Calculated properties

Compound  Functional  Remark  Density of the dielectric [g cm⁻³]  High-frequency dielectric constant of the insulator
amorphous Al0.7Nb0.3O1.8 on Ga2AsSb  r2SCAN meta-GGA  a learned potential made the glass; this method failed its lab check  3.362  3.110
amorphous Ti0.9Ta0.1O2.05/molybdenum diselenide monolayer  r2SCAN meta-GGA  a learned potential made the glass; this method failed its lab check  3.659  4.403
amorphous Ge2Nb2O9 on monolayer WSe2  r2SCAN meta-GGA  a learned potential made the glass; this method failed its lab check  3.690  3.280
amorphous Al0.7Ca0.3O1.35 on 4H-SiC  r2SCAN meta-GGA  a learned potential made the glass  2.845  2.716
amorphous TiN0.52O1.22/germanium  r2SCAN meta-GGA  a learned potential made the glass; this method failed its lab check  3.604  6.176
amorphous Al0.9Y0.1O1.5/SiGe  r2SCAN meta-GGA  a learned potential made the glass; this method failed its lab check  3.251  2.806
amorphous Sc0.7Si0.3O1.41N0.16/gallium nitride  r2SCAN meta-GGA  a learned potential made the glass  3.335  3.757
amorphous NbSmO4/germanium  r2SCAN meta-GGA  a learned potential made the glass; this method failed its lab check  5.802  4.195